DFT results

crystal; system; theory; remark; result
pyridine adsorbed on chlorinated α-Al2O3(0001), with 5.1 terminal Cl and 5.1 bridging OH per nm²; adsorbed without dissociation, 0.73/nm²; RPBE-D3//r2SCAN+rVV10; "not checked against measurements; at best metastable, as a reacted form is lower in r2SCAN+rVV10"; electronic adsorption energy ΔE_ads, exothermic negative -0.92 eV
amorphous In-Ga oxide (In:Ga = 1:2); Ga atom (bonded to 4 O at 1.82 to 1.89 Å), defect-free, quenched sample 7; HSE06 on r2SCAN geometries; "such values missed their lab check; a learned potential made the glass"; ⁷¹Ga quadrupolar coupling constant C_Q -15.3 MHz
gas-phase complex formed between WO2Cl2 and HCOOH prior to the addition step that gives WO(HCOO)(OH)Cl2; spin-zero state; PBE0-D3(BJ)//ωB97X-D3(BJ); not checked against measurements; ΔH_298 with respect to the isolated reactants -61.4 kJ/mol
Ge(100)-(2×1) with H-saturated dimers (1 H on each dimer Ge); recoil ejection of Ge from the surface, one trajectory following a 10.96 eV push of Ge directly away from the surface along its normal, 4 Ge-Ge bonds holding it, 2.72 Å beneath the uppermost atom, 1.28 nm² cell at 0 K; r2SCAN molecular dynamics; -; ΔE_pot at 268.82 fs 9.65 eV